Si segregated to the coincidence interface between Mo(110) and TiN(001), most stable site, one solute atom per 0.84 nm², matched at 12:10 surface cells, rotated by 26.2°, TiN strained by -1.9% and -4.1% | r2SCAN meta-GGA (remark: an idealized interface, with no sites tried inside the TiN) | d_min(Si-Mo) at the Si solute: 2.43 Å | d_min(Si-Ti) at the Si solute: 2.54 Å | Bader charge on the Si solute atom: -0.84 e | V_Voronoi of the Si solute: 12.7 Å³
gas-phase dissociative ionization e⁻ + TiCpF3 → TiCpF2 + F⁺ + 2 e⁻ | ωB97M-V//ωB97X-D3(BJ) (remark: not checked against measurements) | thermochemical onset at 0 K: 22.59 eV
amorphous In-Ga-Zn oxide (In:Ga:Zn = 3:1:2), Zn atom (neighbours O at 1.86, 1.95, 1.98 and 2.19 Å; nearest metal Zn at 2.85 Å), defect-free, quenched sample 7 | r2SCAN meta-GGA (remark: not checked against measurements; a learned potential made the glass) | Zn 1s binding energy shift without final-state effects, relative to the Zn average in the defect-free film: -0.01 eV
an isolated pair of neutral Cd and Ta atoms, lowest electronic state found, head-on collision, by centre-of-mass energy | scalar-relativistic r²SCAN (remark: not checked against measurements) | distance of closest approach r0 at E = 300 eV: 0.967 Å | distance of closest approach r0 at E = 1000 eV: 0.730 Å | distance of closest approach r0 at E = 3000 eV: 0.538 Å
Al(C₂H₅)Cl₂* on Al/Co-terminated CoAl(110) | RPBE//rev-vdW-DF2 (remark: the same calculation in rev-vdW-DF2 missed its lab check on binding energies; some starts fell apart, so it may be short-lived) | Gibbs adsorption energy within the harmonic approximation at 200 °C and 10 Pa: 0.57 eV | Gibbs adsorption energy within the harmonic approximation at 300 °C and 10 Pa: 0.84 eV | Gibbs adsorption energy within the harmonic approximation at 400 °C and 10 Pa: 1.10 eV
pristine TiN(100), tricarbonyl(1,3-cyclohexadiene)ruthenium adsorbed, 1.16 nm² cell, gas at 10 Pa | transition-state theory on optB88-vdW//r²SCAN+rVV10 (remark: not checked against measurements) | lg θeq for molecular adsorption at 250 °C, with no reactions considered: -3.7
reaction Rh(acac)(cod)* + O* → Rh(cod)* + CH3C(O)2CHC(CH3)O* on Rh(111), acac: acetylacetonate, cod: 1,5-cyclooctadiene | harmonic transition-state theory on r²SCAN+rVV10//rev-vdW-DF2 (remark: the same calculation in rev-vdW-DF2 missed its lab check on barriers; the saddle is only one stage's, and another may be higher; DFT didn't follow the whole path; the slab's lower magnetic state isn't used) | lg(kf/s⁻¹) at 200 °C, site-normalised, unit coverages: -1.8 | lg(kf/s⁻¹) at 300 °C, site-normalised, unit coverages: 0.8 | lg(kf/s⁻¹) at 400 °C, site-normalised, unit coverages: 2.6 | log10(k_rev/s⁻¹) at 300 °C, per site at unit coverages: 9.0
gaseous InF(OH), name: fluoro(hydroxo)indium | r²SCAN-D4//ωB97X-D3(BJ) (remark: not checked against measurements) | vertical IP: 9.34 eV | first adiabatic ionization energy: 8.42 eV | vertical EA: 2.16 eV | adiabatic electron affinity Eea: 2.66 eV | anion VDE: 2.96 eV
rutile SnO2 (P42/mnm), interstitial O, charge +1, spin 1/2, about C1 symmetry, nucleus: O with 3 Sn at 2.05 to 2.11 Å, 2.63 Å from the atom with the most spin | DD-PBE0 on HSE06 geometries | isotropic ¹⁷O HFCC: -4.82 MHz | A_dip(¹⁷O) (A∥ = A_iso + 2A_dip): -2.68 MHz | ¹⁷O quadrupolar coupling constant CQ: 6.73 MHz | N↑ − N↓ in the atom's Voronoi cell: 0.014 electrons
aqueous conversion of [HfF2(OH)3(H2O)]⁻ (octahedral, singlet) to [HfF2(OH)3(H2O)2]⁻ (pentagonal bipyramidal, singlet), balanced by liquid water | ωB97M-V/SMD//B3LYP-D4 with 12 explicit outer waters and a learned potential's vibrations (remark: not checked against measurements; unsure by about 10 kJ/mol) | standard-state Gibbs free energy change (25 °C): 30.0 kJ/mol
the gas-phase reaction Al(iPr-amd)Cl2 → AlHCl2 + CH3CH(CH3)NC(CH3)NC(CH3)CH3, iPr-amd: N,N'-diisopropylacetamidinate | transition-state theory on r²SCAN-D4//PBE0-D3(BJ) with Lindemann falloff (remark: the same calculation in ωB97M-V missed its lab check on main-group rates; the saddle lies below the separated products; a bond opens before this saddle, over an unknown barrier) | log10 of the upper limit to the rate constant in s⁻¹ at 300 °C in 100 Pa of N₂: -8.3
gas-phase dissociative ionization e⁻ + GaMe2(NHMe) → GaMe2⁺ + NHMe + 2 e⁻ | PBE0-D3(BJ)//ωB97X-D3(BJ) (remark: not checked against measurements) | thermochemical onset at 0 K: 9.43 eV
hexagonal Co (P6₃/mmc), O–vacancy complex, ferromagnetic, O next to 5 Co | RPBE | Bader charge on O: -1.02 e | volume of the O atom's Bader basin: 9.0 Å³ | local magnetic moment on O: 0.19 Bohr magnetons | defect-induced change in the total magnetic moment: -0.9 Bohr magnetons
hydroxylated m-ZrO₂(1̄11) slab with 4.5 bridge-bonded OH per nm² of surface, Cl atom (bonded to Zr of the surface; accepting 2 H bonds from O) of reacted HCl (split into Cl (on Zr) and H (on O)), coverage 0.75 per nm² | r²SCAN on r²SCAN+rVV10 geometries (remark: other products may be lower) | initial-state Bader charge of Cl (no core hole): -0.74 e | Bader atomic charge q(Cl) in the core-hole final state, hole charge counted: 0.02 e | gain in QTAIM electron population of the adsorbate due to the core hole (exaggerates the charge transfer): 0.23
the gas-phase dissociation NiF(dmap) → NiF + dmap, dmap: 1-dimethylamino-2-propoxo | r²SCAN-D4//ωB97X-D3(BJ) (remark: not checked against measurements; an electronic state is unsure) | BDE(0 K): 4.68 eV
decomposition of surface-bound W((CH₃)₃CN)(N(CH₃)₂) to adsorbed W(N(CH₃)₂) and (CH₃)₃CN fragments on the tungsten (110) surface | harmonic transition-state theory on RPBE//rev-vdW-DF2 (remark: an earlier saddle may be higher; the saddle is mainly another motion than the bond's breaking) | log10 of the forward rate constant in s⁻¹ at 200 °C: 4.4 | log10 of the forward rate constant in s⁻¹ at 300 °C: 5.8 | log10 of the forward rate constant in s⁻¹ at 400 °C: 6.8 | log10(k_rev/s⁻¹) at 300 °C, per site at unit coverages: 8.0
amorphous InGaZnO_x (In/Ga/Zn molar ratio 4/1/1), Ga atom (bonded to 4 O; to 5 O without the defect; 3.73 Å from the defect) at an O vacancy (charge 0; the missing O was bonded to 3 In and 1 Zn; nearest metals In at 1.9 Å, In at 2.0 Å, In at 2.4 Å, Zn at 2.7 Å and Ga at 3.6 Å) | LAK on r²SCAN geometries (remark: such values missed their lab check; a learned potential made the glass; it may ionize in a larger cell) | NQCC C_Q for Ga-71: -21.5 MHz
process Br₂ + Ga(OH)₂(PH₂)(H₂O) → PH₂Br + GaBr(OH)₂(H₂O) in the aqueous phase, undissociated molecules at 1 mol/L in pure water, no explicit solvent | DLPNO-CCSD(T)/CBS//B3LYP-D4 plus ωB97M-V/SMD solvation (remark: checked against only a few measurements) | ΔG_rxn at 25 °C: -200.7 kJ/mol
Cu(111) (clean), band of the bend of NH bonded to C and two Cu (mixed with the skeletal bend at CH bonded to two C; skeletal bend at C bonded to two C and N; the 4th highest in wavenumber of 4 such; one mode per cell) at the reacting site after the step aniline → NHPh* + H* (aniline dissociates at a bond to H), 0.9 nm² cell | r²SCAN+rVV10 (remark: not checked against measurements; the product may have lower forms) | IR intensity per cell from the dynamic dipole normal to the surface: 0.9 km/mol
gaseous SnMe3(CH2tBu)⁺, doublet, cation of: trimethyl(neopentyl)tin | ωB97X-D3(BJ) | distance from the Sn centre to the nearest ligand C atom: 2.108 Å | maximum Sn–C distance (central atom to ligand): 2.474 Å | min ∠C-Sn-C: 93 deg | largest C–Sn–C bond angle: 118 deg
Si (Fd-3m), interstitial Fe at the Frank partial of interstitial type, Burgers vector 1/3⟨111⟩, line along ⟨110⟩, fault plane (111), core structure: 5/7 ring, with every atom fourfold, one defect per 15.4 Å of line | r2SCAN meta-GGA (remark: this method missed its lab check; an electronic state is unsure) | Eb to the dislocation (q = +1, Eb > 0 attractive): 0.63 eV | Eb to the dislocation (q = 0, Eb > 0 attractive): 0.53 eV
model SiOCH: methylated a-SiO₂, 2.8 Si-CH₃ nm⁻², 1.4 OH nm⁻², bis(diethylamino)silane adsorbed on a full inhibitor layer of (dimethylamino)trimethylsilane (bound by SiMe3(NMe2) + H* → SiC3H9* + C2H7N; 0.7 per nm²), 1.45 nm² cell | ωB97M-V//r²SCAN+rVV10 (remark: not checked against measurements; one patch of a glass that a learned potential made; the slab may have a lower form) | molecular adsorption energy (negative if bound): -0.86 eV
Al adatom on Al-terminated L10 TiAl(111), ideal cut, lowest-energy termination | DFT (PBEsol) (remark: not checked against measurements; this ideal face wouldn't be stable in equilibrium) | effective formation energy for the stoichiometric composition of the bulk at 300 °C, relative to that bulk: -0.26 eV
isolated Nb adatom on one pseudomorphic Nb layer grown on Mo(110) | DFT (PBEsol) (remark: the same calculation in r2SCAN+rVV10 missed its lab check on metal adatoms; the added element's arrangement is assumed) | Eb of the adatom relative to the free atom (negative = bound): -5.684 eV